DFT-PBEsol run on Sr/Zr co-substituted wurtzite AlN with cation-site fractions of 12.5% Sr and 12.5% Zr, stress-free, Al₃₆Sr₆Zr₆N₄₈ SQS supercell, one configuration, monodomain (remark: not checked against measurements) finished: piezoelectric tensor element e33 = 1.49 C/m2, piezoelectric tensor element e31 = -0.63 C/m2, piezoelectric tensor element e15 = -0.37 C/m2, clamped-film piezoelectric coefficient e31,f = -1.29 C/m2
ωB97M-V//ωB97X-D3(BJ) run on the gas-phase dissociation Pd(O2CH)2⁺ → Pd(O2CH) + O2CH⁺ (rearranged) (remark: not checked against measurements) finished: dissociation energy at 0 K = 0.55 eV